Computed values

compound	symmetry	system	functional	WF [eV]
InNi3Mg2	P6_3/mmc, #194	(10-10) surface plane, slab thickness = 8.8 Å	DFT-HSE06	3.80
ScZnSn	Pnma	(010) surface, 8.6 Å film	DFT-PBEsol	4.26